At the DD-r2SCANH level, monoclinic Br2ClSi (C2/m) shows a calculated direct band gap of 7.332 eV.